{"compound": "HfBr4 adsorbed on hydroxylated m-ZrO2(-111), 4.5 bridging OH nm⁻²", "system": "associative (non-dissociative) adsorption at 0.75 nm⁻²", "method": "RPBE-D3//r2SCAN+rVV10", "remark": "not checked against measurements; a bond of the surface opens", "adsorption energy (negative if bound) [eV]": -2.69}
{"compound": "BH2OC(CH3)(CHC(CH3)(O))/Mo(321)", "method": "RPBE//rev-vdW-DF2", "remark": "the same calculation in rev-vdW-DF2 missed its lab check", "adsorption energy E_ads (negative = bound) [eV]": -1.84, "formation energy ΔE_f with respect to gaseous BH3, H2O, CH4 and H2 [eV]": 2.81}
{"compound": "Si2Cl6 adsorbed on α-cristobalite SiO2(101) with 4.9 Si-CH3 per nm²", "system": "coverage 0.61 per nm², intact", "method": "rev-vdW-DF2//r2SCAN+rVV10", "remark": "not checked against measurements", "adsorption energy (negative if bound) [eV]": -0.37}
{"compound": "Ru(PF3)5 on N-precovered Ru(0001) (3.8 N/nm²)", "system": "surface cell area 1.59 nm²", "method": "optB88-vdW//rev-vdW-DF2", "remark": "the same calculation in rev-vdW-DF2 missed its lab check on clean surfaces", "adsorption energy E_ads (negative = bound) [eV]": -0.89, "coverage-induced change in adsorption energy from the clean surface (positive if weaker) [eV]": -0.15}
{"compound": "SiPh(OMe)3 adsorbed on Si(100)-(2×1), with one H on each dimer atom", "system": "associative (non-dissociative) adsorption at 0.42 nm⁻²", "method": "r2SCAN+rVV10", "remark": "not checked against measurements", "adsorption energy (negative if bound) [eV]": -0.51}
{"compound": "SiF2 adsorbed on bare NiSi(010), in the setting Pnma, whose b is the shortest axis", "system": "coverage 0.89 per nm², intact", "method": "rev-vdW-DF2", "remark": "not checked against measurements; the thin slab distorts; the surface is metastable, as it has a lower form; at best metastable, as a reacted form is lower in r2SCAN+rVV10", "adsorption energy (negative if bound) [eV]": -2.21}
{"compound": "Al(CH3)3 on Ge(111) with every top-layer Ge atom capped by one H", "system": "associative (non-dissociative) adsorption at 0.80 nm⁻²", "method": "ωB97M-V//r2SCAN+rVV10", "remark": "not checked against measurements; counts from the monomer, though the vapour can be largely dimers", "adsorption energy (negative if bound) [eV]": -0.46}
{"compound": "C2H6 adsorbed on Ni(111)", "method": "optB88-vdW//rev-vdW-DF2", "remark": "the same calculation in rev-vdW-DF2 missed its lab check", "adsorption energy E_ads (negative = bound) [eV]": -0.30, "formation energy ΔE_f with respect to gaseous CH4 and H2 [eV]": 0.41}